Simulation summary

- In-Zn-O in the amorphous phase (In:Zn at. ratio 1:3), 18 In atoms, quenched sample no. 5, free of defects: HSE06 on r2SCAN geometries (remark: such values missed their lab check, which had only other elements; a learned potential made the glass) average absolute nuclear quadrupole coupling constant C_Q of ¹¹⁵In across all sites 210 MHz, mean abs(C_Q) of ¹¹⁵In (7 sites, In–O CN = 5) 213 MHz, mean abs(C_Q) of ¹¹⁵In (9 sites, In–O CN = 6) 197 MHz
- amorphous InGaZnO4 cooled from the melt at 3 K/ps, 24 In atoms, quenched sample no. 6, free of defects: DFT-r2SCAN (remark: such values missed their lab check, which had only other elements; a learned potential made the glass) average absolute nuclear quadrupole coupling constant C_Q of ¹¹⁵In across all sites 193 MHz, mean abs(C_Q) of ¹¹⁵In (13 sites, In–O CN = 5) 207 MHz, mean abs(C_Q) of ¹¹⁵In (10 sites, In–O CN = 6) 175 MHz
- amorphous In-Ga oxide (In:Ga = 1:5), 12 In atoms, defect-free, quenched sample 6: DFT-r2SCAN (remark: such values missed their lab check, which had only other elements; a learned potential made the glass) average absolute nuclear quadrupole coupling constant C_Q of ¹¹⁵In across all sites 209 MHz, mean abs(C_Q) of ¹¹⁵In (5 sites, In–O CN = 5) 242 MHz, mean abs(C_Q) of ¹¹⁵In (7 sites, In–O CN = 6) 185 MHz